Simulation summary

DFT (PBEsol) predicts that the neutral boron vacancy in MgB2TiO6 [R-3, No. 148] (supercell size: 40 atoms) has an average outward relaxation of the first-neighbor shell around the defect of 0.284 Å and a greatest distance moved by any host atom of 0.284 Å.

DFT (PBE) gives the (11-20) surface of InGaSb2 [P3m1] (6.7 Å film) (remark: doubtful: it includes the strain energy of another functional's geometry) an E_surf of 0.35 J/m².

AM05 gives the (001) surface of Ta [Im-3m] (6.6 Å film) a calculated band gap Eg of 0.00 eV. In the lab, bulk Ta (Im-3m) shows a band gap of 0 eV (a metal, no gap).

DFT (PBEsol) predicts that ordered Hf0.5Ti0.5O2 [P21212, No. 18] has a calculated largest energy gap near the Fermi level of 2.717 eV and a calculated ε(lowest unoccupied) − ε(highest occupied) of 2.717 eV. Experiment gives Hf0.5Ti0.5O2 (orthorhombic, Pbcn) an optical gap of 3.42 eV (film, as deposited, indirect allowed transition, XPS Hf:Ti 0.48:0.52, optical absorption).

rev-vdW-DF2 gives PbSi3C3Sn [P3m1, No. 156] a calculated band gap Eg of 0.00 eV.

DFT (LDA) predicts that the (11-20) facet of CuCrSe2 (copper chromium selenide) [R3m, No. 160] (3.6 Å slab) has an E_surf of 0.58 J/m².

DFT (PBEsol) gives LaIn3 intermetallic [Pm-3m, No. 221] an enthalpy of formation of -0.53 eV/atom. When LaIn3 (Pm-3m) is measured, the formation enthalpy is -209 kJ/mol (AuCu3 type, 298 K, calorimetry).

rev-vdW-DF2 predicts that a chromium substitutional on platinum in Sn2PtS5Se [P3m1, No. 156] (substituted fraction x = 1/4) has a length of lattice vector a of 3.675 Å, a lattice parameter c of 16.66 Å, an average distance from the dopant site to its 6 nearest neighbors of 2.423 Å and a volume change per atom of -1.050 %.